{"compound": "Fe in place of Zn at the 180° domain wall on (21-30) in wurtzite ZnO", "system": "an IDB* with a kink every 2½ cells, whose step moves those kinks, charge +1, one defect per 89 Å² of wall", "method": "HSE06 on r2SCAN+rVV10 geometries", "remark": "not checked against measurements; uncorrected for its images' field, which can attract the wall", "ΔE‡ of the domain-wall step through the defect, easier direction [eV]": 0.482, "energy barrier for the domain wall to step through the defect in the harder direction [eV]": 0.483, "overall activation energy for the domain wall to cross the defect, easier direction [eV]": 0.567, "E_a for domain-wall motion past the defect (overall, hard direction) [eV]": 0.568}